Task: estimate the optB88-vdW result for L10-ordered MnGa.
Answer: volume per atom 13 Å³/atom

Q: What does DFT-PBE give for CdSnSTe [#160] (remark: doubtful: the gap is so narrow that the bands may be inverted)?
A: The electron band mass is 0.17 mₑ.

Task: estimate the DFT-PBEsol result for BaPbZr2O6 [#25] (-0.8% uniaxial strain parallel to [001]).
Answer: electron band mass 0.69 mₑ

Q: What does MACE-MPA-0 (machine-learned potential) give for SnHf2SiO8 [Immm]?
A: The volume per atom is 11 Å³/atom.

Task: estimate the DFT-PBEsol result for Na2NiCl4 [#141] (+1.5% isotropic strain within the (001) plane).
Answer: a-axis length 7.887 Å, c-axis lattice parameter 10.25 Å, volumetric mass density 2.568 g/cc, average distance from each atom to its closest neighbor 2.390 Å, shortest Ni–neighbor distance in the first coordination shell 2.239 Å and longest Ni–neighbour distance in the first coordination sphere 2.239 Å

Task: estimate the LAK result for TiTaSi4 [#38] (remark: doubtful: it includes the strain energy of another functional's geometry).
Answer: formation energy per atom -0.3 eV/atom

Q: What does HSE06@PBE give for a two-dimensional crystal of Ga4N3Cl3 (εxx = +2%, other strain components zero, x ∥ shortest lattice vector) (remark: doubtful)?
A: The CBM depth below vacuum is 4.0 eV.

Task: estimate the SevenNet-0 (machine-learned potential) result for ordered Sn0.5Ge0.25Si0.25O2 [#5] (+1.5% isotropic strain within the (100) plane).
Answer: volume per atom 18 Å³/atom